BiZrO₄ (space group P1̄, no. 2)
functional: r²SCAN+D4
volumetric mass density: 7.71 g/cm^3
formation energy with respect to competing phases: 45 meV per atom